Calculated properties

| crystal | symmetry | system | method | remark | result |
|---|---|---|---|---|---|
| Ta2VSiC4 | P3m1 | on the lattice of Ta2NbSiC4 | DFT-PBEsol | - | DOS within ~0.2 eV of E_F 0.567 states/eV per atom |
| orthorhombic PtSi | Pnma, No. 62 | +1% uniaxial strain along [001] | r²SCAN+SOC | - | DOS within ~0.2 eV of E_F 0.239 states/eV per atom; elastic strain energy 1.022 meV/atom; applied uniaxial stress (σ > 0 for tension) 2.056 GPa |
| HfNi2Ge | P63/mmc | - | LAK | - | DOS within ~0.2 eV of E_F 0.638 states/eV per atom |
| CuCa₂O₃ | Immm, No. 71 | - | DFT (LDA) | - | DOS within ~0.2 eV of E_F 0.112 states/eV per atom |
| Fe₂V | Immm, No. 71 | - | DFT-PBEsol | doubtful | DOS within ~0.2 eV of E_F 0.664 states/eV per atom; Fermi velocity averaged over the Fermi surface 3.580 10⁵ m/s; spin polarisation near the Fermi level 4.90 %; shear modulus (VRH average) 96.17 GPa; Hill-averaged Young's modulus 250.7 GPa; maximum site-projected spin moment 1.980 Bohr magnetons |
| W₃Nb | Immm, No. 71 | at 4 GPa | DFT (LDA) | - | DOS within ~0.2 eV of E_F 0.398 states/eV per atom; Fermi velocity averaged over the Fermi surface 7.836 10⁵ m/s |
| Mo₆B₃C | Amm2, No. 38 | - | OFR2 | - | DOS within ~0.2 eV of E_F 0.506 states/eV per atom |
| Zr2CN | P63/mmc | - | DFT-r2SCAN | - | DOS within ~0.2 eV of E_F 0.342 states/eV per atom |
| AuNi₂Y₃ | P4/mmm, No. 123 | - | DFT-PBEsol | - | DOS within ~0.2 eV of E_F 0.733 states/eV per atom; shear modulus (VRH average) 34.92 GPa; Hill-averaged Young's modulus 93.19 GPa; second-order elastic constant C11 137.8 GPa; second-order elastic constant C12 68.10 GPa; second-order elastic constant C13 71.18 GPa |
| WO₂ | Fm3̄m, No. 225 | +1% biaxial strain in the (001) plane, other dimensions held | DFT-HSE06 | - | DOS within ~0.2 eV of E_F 0.626 states/eV per atom; Fermi velocity averaged over the Fermi surface 2.066 10⁵ m/s; elastic strain energy -19.68 meV/atom; mean in-plane stress σ_∥ (positive = tensile) -1.799 GPa |
| hexagonal NbB₂ | - | +3.6% shear strain between [11-20] and [0001] | DFT-r2SCAN | - | DOS within ~0.2 eV of E_F 0.327 states/eV per atom; Fermi velocity averaged over the Fermi surface 8.508 10⁵ m/s; elastic strain energy 8.736 meV/atom; shear stress 8.250 GPa |
| In₃Ir₂Sc₃ | P6̄2m, No. 189 | on the lattice of Ti3Ir2In3 | DFT (LDA) | - | DOS within ~0.2 eV of E_F 0.602 states/eV per atom |
| CuPO₂ | I4̄2d, No. 122 | on the lattice of CuBO2 | DFT-PBEsol | - | DOS within ~0.2 eV of E_F 0.362 states/eV per atom |
| MgScCu2 | Fm-3m | +2% biaxial strain in the (111) plane | DFT-HSE06 | - | DOS within ~0.2 eV of E_F 0.583 states/eV per atom; Fermi velocity averaged over the Fermi surface 5.803 10⁵ m/s; elastic strain energy 6.393 meV/atom; mean in-plane stress σ_∥ (positive = tensile) 2.871 GPa |
| Zr₂S₂SeTe | P3m1, No. 156 | +1.5% biaxial strain in the (0001) plane, other dimensions held | DFT (LDA) | - | DOS within ~0.2 eV of E_F 0.259 states/eV per atom; elastic strain energy 4.668 meV/atom; mean in-plane stress σ_∥ (positive = tensile) 2.075 GPa |
| InTi₂C | P6₃/mmc, No. 194 | -0.75% uniaxial strain along [0001] | DFT-PBEsol | - | DOS within ~0.2 eV of E_F 0.305 states/eV per atom; elastic strain energy 0.656 meV/atom; applied uniaxial stress (σ > 0 for tension) -1.871 GPa |